Calculated properties

Task: estimate the r2SCAN result for rhombohedral KTaB2O6 (space group R-3, no. 148) (species: B2O3).
Answer: energy to give off solid B2O3 0.24 eV per formula unit of B₂O₃ and mass loss as B2O3 in the first decomposition step 13.7 %